Simulation summary

At the DFT-r2SCAN level, Zr$_{3}$Re$_{10}$N$_{20}$ (space group #58) shows a ρ$_{calc}$ of 10.55 g/cc, a signed distance to the hull of all other phases (positive above) of 1 meV per atom, a cohesion energy of 6.21 eV/atom and a density of states at the Fermi level of 0.11 per eV per atom. According to optB86b-vdW, Al$_{7}$Ge$_{6}$Si$_{3}$Te$_{8}$ (space group #160) has an E$_{form}$ of -0.19 eV/atom. At the DFT-r2SCAN level, Pt$_{2}$AuSn$_{2}$Te$_{2}$ (space group #164) shows a cell volume per atom of 23.6 Å3/atom. According to r2SCAN+rVV10, K$_{6}$YZr$_{4}$Se$_{10}$ (space group #160) (remark: the magnetic order is undecided) has a total magnetic moment per atom of 0.04 μB per atom. According to DFT-r2SCAN, BaCa$_{2}$Ru$_{4}$Si$_{4}$ (space group #107) has a ρ$_{calc}$ of 5.40 g/cc, a signed distance to the hull of all other phases (positive above) of 18 meV per atom, a cohesion energy of 5.26 eV/atom and a density of states at the Fermi level of 0.37 per eV per atom. According to DFT-r2SCAN, Ca6PtGa2 (space group P-62m) (remark: the magnetic order is undecided) has a total magnetic moment per atom of 0.07 μB per atom. According to DFT-r2SCAN, K$_{2}$CaF$_{4}$ (space group #139) has a ρ$_{calc}$ of 2.51 g/cc, a signed distance to the hull of all other phases (positive above) of 36 meV per atom and a cohesion energy of 4.50 eV/atom. At the DFT-r2SCAN level, Ni$_{8}$Cu$_{3}$ZnGa$_{2}$Ge$_{5}$ (space group #6) shows an E$_{form}$ of -0.22 eV/atom. According to r2SCANh, Zn$_{8}$RhGe$_{6}$AsO$_{24}$ (space group #2) (spin polarization neglected) has an E$_{form}$ of -1.59 eV/atom. At the r2SCAN+U level, the (0001) face of TlNi$_{2}$GeO$_{3}$(AsO$_{4}$) (space group #148) shows a surface energy σ of 0.07 J/m^2. At the DFT-PBEsol level, the (221) face of naquite (FeSi) (spin polarization neglected) (remark: may be polar) shows a surface energy σ of 2.97 J/m^2. According to DFT-r2SCAN, Cs2CaBeCl6 (space group Fm-3m) has an E$_{form}$ of -2.15 eV/atom. At the DFT-r2SCAN level, Nb$_{5}$NiGe$_{3}$(10$\bar{1}$1) (space group #193) shows a surface energy σ of 2.18 J/m^2. According to r2SCAN+rVV10, GaAlAs$_{2}$ (space group #92) has a bulk modulus B of 64 GPa. According to DFT-r2SCAN, Ti$_{2}$FeCo$_{3}$Ga$_{2}$(210) (space group #224) has a surface energy σ of 2.54 J/m^2. According to HSEsol, Ba$_{2}$Cu$_{2}$ZnO$_{2}$Te$_{2}$ (space group #64) has a theoretical energy gap of 1.94 eV.